| crystal | symmetry | case | method | result |
|---|---|---|---|---|
| monoclinic FeCoSi2 | Cm, No. 8 | - | r2SCAN + spin-orbit coupling | magnetic anisotropy constant 0.0028 MJ/m³; magnetic anisotropy energy 0.0004 meV per magnetic atom |
| monoclinic Zr2AuGa2 | C2/m, No. 12 | 197Au Mössbauer spectrum | r2SCAN | quadrupole splitting (Au) 1.77 mm/s; field gradient Vzz (Au) 16.3 ×10²¹ V/m²; field gradient's asymmetry (Au) 0.36 |